First-principles data

Crystal & Space group & Case & Functional & Remark & Result \\
\hline
ZrTa$_2$MoS$_8$ (zirconium tantalum molybdenum sulfide) & Pmm2 & neutral molybdenum-on-tantalum antisite defect (site 1 of 2), 24-atom simulation cell & r²SCAN & doubtful: the cells may be in different spin or electronic states, so their differences needn't come from the stated change & density of electronic states g(E) within roughly 0.4 eV on either side of the Fermi level 0.287 states/eV per atom \\
Ba$_2$Mg$_3$Si$_4$ (barium magnesium silicide) & C2/m & magnesium-site aluminum (site 2 of 3), 16.7% Al substitution & GGA-PBEsol & - & density of electronic states g(E) within roughly 0.4 eV on either side of the Fermi level 0.319 states/eV per atom \\
Zn2Ga & I4/mmm & neutral N interstitial, 27-atom cell & r²SCAN & - & density of electronic states g(E) within roughly 0.4 eV on either side of the Fermi level 0.249 states/eV per atom \\
CrPd$_5$P (chromium palladium phosphide) & P4/mmm & neutral phosphorus-on-chromium antisite defect, 28-atom simulation cell & HSE & - & density of electronic states g(E) within roughly 0.4 eV on either side of the Fermi level 0.283 states/eV per atom; near-E$_F$ spin polarization 40.91 %; net μ$_{spin}$ per cell 11.89 μ_B; largest local magnetic moment (spin contribution) 3.845 μ_B \\
LaCo2Zn5 & Immm & neutral La vacancy, 32-atom cell & HSE & - & density of electronic states g(E) within roughly 0.4 eV on either side of the Fermi level 0.436 states/eV per atom \\
Ru-Rh-Co-Al compound Ru$_2$Rh$_3$CoAl$_6$ & I4/mmm & neutral ruthenium-on-aluminum antisite defect (next to 4 Rh and 4 Ru), 24-atom simulation cell & r2SCAN+rVV10 & - & density of electronic states g(E) within roughly 0.4 eV on either side of the Fermi level 0.278 states/eV per atom; near-E$_F$ spin polarization 1.73 %; largest local magnetic moment (spin contribution) 1.431 μ_B \\
PdNiGa & P4/nmm & Ge substituting for Ga, 1 in 8 & GGA-PBEsol & - & density of electronic states g(E) within roughly 0.4 eV on either side of the Fermi level 0.625 states/eV per atom \\
Y$_6$BS$_5$ & C2/m & neutral sulfur self-interstitial, 36-atom simulation cell & vdW-DF-cx & - & density of electronic states g(E) within roughly 0.4 eV on either side of the Fermi level 0.333 states/eV per atom \\
Ta2W2S3Se5 & P3m1 & neutral S vacancy (site 2 of 3), 36-atom cell & HSE & - & density of electronic states g(E) within roughly 0.4 eV on either side of the Fermi level 0.292 states/eV per atom \\
Y$_4$As$_3$Sb & Cmmm & - & HSE & - & density of electronic states g(E) within roughly 0.4 eV on either side of the Fermi level 0.079 states/eV per atom \\
Ca-Co-In-Sn compound Ca$_3$CoIn$_3$Sn$_2$ & P$\bar{6}$2m & - & r2SCAN+SOC & - & density of electronic states g(E) within roughly 0.4 eV on either side of the Fermi level 0.475 states/eV per atom \\
Ca$_3$Ta$_3$WN$_8$ (calcium tantalum tungsten nitride) & R$\bar{3}$m & - & BEEF-vdW & - & density of electronic states g(E) within roughly 0.4 eV on either side of the Fermi level 0.386 states/eV per atom \\
La2AgBi & P4/mmm & neutral Bi vacancy, 32-atom cell & HSE & - & density of electronic states g(E) within roughly 0.4 eV on either side of the Fermi level 0.781 states/eV per atom \\
SrCuGe$_2$ (strontium copper germanide) & P2$_1$/m & - & HSE & - & density of electronic states g(E) within roughly 0.4 eV on either side of the Fermi level 0.268 states/eV per atom \\
Ti-V-Mo compound Ti$_2$VMo$_2$ & R$\bar{3}$m & titanium-site niobium, 1-in-14 replacement & optPBE-vdW & - & density of electronic states g(E) within roughly 0.4 eV on either side of the Fermi level 1.231 states/eV per atom \\
Mo-Pd-Al compound MoPd$_6$Al & P4/mmm & - & OFR2 & - & density of electronic states g(E) within roughly 0.4 eV on either side of the Fermi level 0.622 states/eV per atom; near-E$_F$ spin polarization 23.56 %; largest local magnetic moment (spin contribution) 0.690 μ_B \\
GeTiTe$_3$ & - & tellurium-site iodine in a sheet, 1-in-24 replacement & DFT-LDA & - & density of electronic states g(E) within roughly 0.4 eV on either side of the Fermi level 0.757 states/eV per atom \\
Cu$_7$P (copper phosphide) & Fm$\bar{3}$m & neutral copper vacancy defect (next to 10 Cu and 2 P), 32-atom simulation cell & WC & - & density of electronic states g(E) within roughly 0.4 eV on either side of the Fermi level 0.294 states/eV per atom \\
Ti3WAl2C2 & P3m1 & neutral W-on-Al antisite (next to 6 Al and 6 Ti), 32-atom cell & mBEEF & - & density of electronic states g(E) within roughly 0.4 eV on either side of the Fermi level 0.464 states/eV per atom \\
Pu-Ga compound PuGa$_6$ & P4/nbm & gallium-site lead (5-fold site), 1-in-24 replacement & HSE & not the ground state & density of electronic states g(E) within roughly 0.4 eV on either side of the Fermi level 0.213 states/eV per atom; near-E$_F$ spin polarization 13.63 %; net μ$_{spin}$ per cell 20.24 μ_B; largest local magnetic moment (spin contribution) 4.880 μ_B \\
ε-tetramanganese nitride & - & manganese-site silver (12-fold site), 1-in-32 replacement & HSE03 & - & density of electronic states g(E) within roughly 0.4 eV on either side of the Fermi level 0.521 states/eV per atom; near-E$_F$ spin polarization -83.39 %; net μ$_{spin}$ per cell 119.3 μ_B; largest local magnetic moment (spin contribution) 4.241 μ_B \\
Ni-Ga compound NiGa$_3$ & P4$_2$/mnm & - & SCAN+rVV10 & - & density of electronic states g(E) within roughly 0.4 eV on either side of the Fermi level 0.406 states/eV per atom \\
Ta-Pd-Ga compound Ta$_2$Pd$_9$Ga & P4/mmm & neutral tantalum vacancy defect, 24-atom simulation cell & r²SCAN & - & density of electronic states g(E) within roughly 0.4 eV on either side of the Fermi level 0.502 states/eV per atom \\
AgAu3Cu2Sn2 & Pm & neutral Cu vacancy (next to 1 Ag, 3 Au, 2 Cu and 4 Sn), 32-atom cell & r²SCAN & - & density of electronic states g(E) within roughly 0.4 eV on either side of the Fermi level 0.316 states/eV per atom \\